Computed values

* normal Hf-O bond near the interface of a-HfO2 on a-InGa3Zn2O8, 3.0 Å into the amorphous HfO2 from interface 1, total charge 0, reaction: Hf-O + H2O → Hf-OH + H-O: r²SCAN+rVV10 + transition-state theory with a kT/h prefactor (remark: one path at one site in one model; a route with other bond changes is lower; may include a change elsewhere in the stack; the reactants have a lower arrangement; not checked against measurements) log10 of the ZPE-corrected forward rate constant in s⁻¹ at 125 °C -0.8, log10 of the ZPE-corrected forward rate constant in s⁻¹ at 400 °C 5.0
* erbium-doped ZrO2 in the polar Pca2_1 phase, Er on 6.25% of cation sites with compensating V_O on 1.56% of O sites, (111) epitaxial film, 0% biaxial strain, alloy modeled by one Zr30Er2O63 SQS: r²SCAN+rVV10 density 6.182 g cm⁻³, effective polar phonon wavenumber 298 cm-1
* gas-phase dissociation Si(OMe)2 → Si(OMe) + OCH3: PBE0-D3(BJ)//ωB97X-D3(BJ) (remark: not checked against measurements) ΔE_diss(0 K) 4.53 eV
* amorphous In-Ga-Zn oxide (In:Ga:Zn = 10:1:1), In atom (bonded to 5 O; 3.41 Å from the defect) at interstitial H (charge -1; as H on metal; nearest metals In at 1.9 Å, In at 2.2 Å, In at 2.5 Å, In at 3.4 Å and In at 3.6 Å): HSE06 on r²SCAN geometries (remark: such values missed their lab check, which had only other elements; a learned potential made the glass; usually not the lowest form at this charge; includes a lasting rearrangement of the glass) quadrupole coupling constant C_Q of ¹¹⁵In 263 MHz